Calculated properties

Li3CuO2F2 (Cmmm) by r2SCAN+U+rVV10 -> calculated least direct gap 1.68 eV
Ga2Si2O7 (C2/m) by r2SCAN -> formation energy -2.5 eV/atom
ZrSi2O6 (C2/c) by r2SCAN -> bulk modulus 100 GPa
Lu2Co12P7 (10-11) surface (P-6) by r2SCAN -> surface energy 2.2 J/m2
Cr3B2 (P4/mbm) by r2SCAN -> shear modulus 213 GPa, Young's modulus 496 GPa
CuAlCl4 (P-42c), (112) surface by r2SCAN+rVV10 -> surface energy 0.2 J/m2
Gd2Ni2O5 (Ima2) by r2SCAN+U -> formation energy -2.5 eV/atom
LiV3O8 (10-1) surface (P2_1/m) by r2SCAN -> ionization energy 7.3 eV